Simulation summary

## reduced-density amorphous InGaZnO4 (ρ = 5.24 g cm⁻³), O atom (bonded to 3 In and 1 Zn; 2.92 Å from the defect) at interstitial H (charge -1; as H on metal; nearest metals Ga at 1.6 Å, Zn at 1.8 Å, Ga at 3.0 Å, Zn at 3.2 Å and Ga at 3.3 Å)
HSE06 on r2SCAN geometries results
remark: such values missed their lab check; a learned potential made the glass; usually not the lowest form at this charge
¹⁷O quadrupolar coupling constant C_Q: 1.71 MHz